Formula  System  Method  Remark  O–H bond length in charge state +6 [angstrom]  O-H stretch harmonic vibrational frequency in the +6 charge state [cm⁻¹]  Anharmonic O-H stretch LVM frequency, charge state +6 [cm⁻¹]  Harmonic O–D stretching frequency, charge state +6 [cm⁻¹]  Anharmonic O-D stretching frequency, charge state +6 [cm⁻¹]
N_O with an additional H near the a-SiO2/a-InGaZnO4 interface, model 2  1.5 Å into the a-InGaZnO4 from interface 1  r²SCAN  one site in one model; the passivant doesn't stay bonded at the defect; its depth differs with its charge; this method missed its lab check  0.972  3671  3501  2673  2581